Compound  Case  Theory  Remark  Maximum void radius (center to nearest nucleus) at 18% strain [Å]  Largest lateral slip between neighbouring atoms at 18% strain [Å]
substitutional Pb solute at the (221)[1-10] Σ9 symmetric tilt grain boundary of fcc Cu  0.39 nm² of boundary per Pb atom, tensile test along the boundary normal at T = 0 K, in-plane lattice constants held fixed, 80-site bicrystal, shortest in-plane dimension 5.1 Å, boundary separation 12 Å, zero strain at the length of the solute-free bicrystal  r2SCAN meta-GGA  not fully relaxed  3.2  2.9